crystal  space group  system  functional  remark  result
FeAlGe  P4/nmm  (001)-oriented surface, film 16.4 angstroms in thickness  r2SCAN+rVV10  -  density of states N(E) averaged over approximately E$_F$ ± 0.2 eV 0.484 states/eV per atom
In$_2$Sb$_2$Se$_3$Te$_3$  P1  -  TM  -  density of states N(E) averaged over approximately E$_F$ ± 0.2 eV 0.253 states/eV per atom
Hf$_4$GePN$_2$  P-6m2  (11-20)-oriented surface, film 8.2 angstroms in thickness  DFT-PBEsol  -  density of states N(E) averaged over approximately E$_F$ ± 0.2 eV 0.474 states/eV per atom
Nb$_2$RhCo$_2$  P4/mbm  (100)-oriented surface, film 10.1 angstroms in thickness  DFT-r2SCAN  -  density of states N(E) averaged over approximately E$_F$ ± 0.2 eV 0.930 states/eV per atom
SrPdP  P6$_3$/mmc  -  DFT-r2SCAN  -  density of states N(E) averaged over approximately E$_F$ ± 0.2 eV 0.535 states/eV per atom
Co3Al  P-6m2  -  WC  -  density of states N(E) averaged over approximately E$_F$ ± 0.2 eV 0.769 states/eV per atom; average v$_F$ 3.117 10⁵ m/s; spin polarization ratio near the Fermi energy -25.96 %; highest spin magnetic moment among all atomic sites 1.595 Bohr magnetons
La$_3$Au$_2$Si$_4$  C2/m  -  BEEF-vdW  -  density of states N(E) averaged over approximately E$_F$ ± 0.2 eV 0.523 states/eV per atom
Ti$_3$Sb  I4/mcm  (100)-oriented surface, film 10.4 angstroms in thickness  DFT-HSE06  -  density of states N(E) averaged over approximately E$_F$ ± 0.2 eV 0.917 states/eV per atom
Sc$_6$Sn$_2$Si  P-62m  (10-10)-oriented surface, film 19.9 angstroms in thickness  DFT-PBEsol  -  density of states N(E) averaged over approximately E$_F$ ± 0.2 eV 1.552 states/eV per atom
SrZnGa$_2$Sn  Imm2  -  rMS-RPBEl  -  density of states N(E) averaged over approximately E$_F$ ± 0.2 eV 0.208 states/eV per atom
AuBi2Sb  R-3m  (11-20) surface, 10.7 Å film  DFT-r2SCAN  doubtful  density of states N(E) averaged over approximately E$_F$ ± 0.2 eV 0.384 states/eV per atom
Nb$_8$Ge  Fmmm  (110)-oriented surface, film 8.3 angstroms in thickness  HISS  -  density of states N(E) averaged over approximately E$_F$ ± 0.2 eV 0.621 states/eV per atom